Simulation summary

Task: estimate the DFT (LDA) result for Sr3GeS (space group P3m1) (+2% biaxial strain in the (0001) plane) (remark: doubtful: the gap is so narrow that the bands may be crossed or inverted).
Answer: calculated bandgap energy 0.12 eV

Q: What does DFT-PBEsol give for a sheet of ZrSnS4?
A: The VBM depth below vacuum is 6.51 eV.